DFT results

* loss of one H atom from adsorbed RhH(CO) to the Rh(111) surface, leaving Rh(CO)* and H*: harmonic transition-state theory on r2SCAN+rVV10//rev-vdW-DF2 (remark: the same calculation in rev-vdW-DF2 missed its lab check on barriers; a ligand is bound by another atom than usual; the slab's lower magnetic state isn't used) log10 of the forward rate constant in s⁻¹ (200 °C) 10.4, log10 of the forward rate constant in s⁻¹ (300 °C) 11.0, log10 of the forward rate constant in s⁻¹ (400 °C) 11.4
* the reaction Hf(HCl)Cp2NCl* → HfCp2NCl* + HCl* on Hf/N-terminated HfN(100): harmonic transition-state theory on RPBE//rev-vdW-DF2 (remark: a reactant or product has no intact minimum) log10 of the forward rate constant in s⁻¹ (200 °C) 12.9, log10 of the forward rate constant in s⁻¹ (300 °C) 12.8, log10 of the forward rate constant in s⁻¹ (400 °C) 12.8